Computed values

W(110)-(2×1)-O (0.5 ML, threefold hollow sites), HfCl4 adsorbed on a full inhibitor layer of butanethiol (bound by BuSH → C4H9S* + ½ H2; 5.3 per nm²), less one molecule per cell,, surface cell area 1.70 nm², p = 10 Pa
functional: transition-state theory on rev-vdW-DF2//r²SCAN+rVV10
remark: not checked against measurements; the adsorbed precursor has a lower state, perhaps behind a barrier; the reference layer relaxed to a lower form; with estimated vibrations
log10 of the equilibrium fractional coverage by the intact molecule, ignoring reactions (250 °C): -9.2

non-crystalline SiO₂ with an areal fluorine density of 4.1 atoms nm⁻², bis(cyclopentadienyl)ruthenium adsorbed, simulation cell cross-section 1.45 nm²
functional: rev-vdW-DF2//r²SCAN+rVV10
remark: not checked against measurements; one patch of a glass that a learned potential made; the slab has a lower form
molecular adsorption energy (negative if bound): -0.53 eV

clean ruthenium (0001) surface, dimethylbis(methylcyclopentadienyl)hafnium adsorbed on a full inhibitor layer of aniline (bound by aniline → C6H6N* + ½ H2; 1.9 per nm²), surface cell area 1.57 nm², p = 10 Pa
functional: transition-state theory on r²SCAN+rVV10
remark: not checked against measurements; with estimated vibrations
log10 of the equilibrium fractional coverage by the intact molecule, ignoring reactions (250 °C): -5.4

wurtzite CoO(0001) with 5.7 bridging OH per nm² (a model of native cobalt oxide), ethanol adsorbed, simulation cell cross-section 1.40 nm²
functional: transition-state theory on optB88-vdW//r²SCAN+rVV10
remark: not checked against measurements; includes a rearrangement of the surface; this method nearly closes the oxide's gap
Arrhenius activation energy of molecular desorption (250 °C): 1.11 eV
log10 of the rate constant of molecular desorption in s⁻¹ (150 °C): 3.4
log10 of the rate constant of molecular desorption in s⁻¹ (250 °C): 5.9
log10 of the rate constant of molecular desorption in s⁻¹ (350 °C): 7.7
log10 of the rate constant of molecular desorption in s⁻¹ (450 °C): 8.9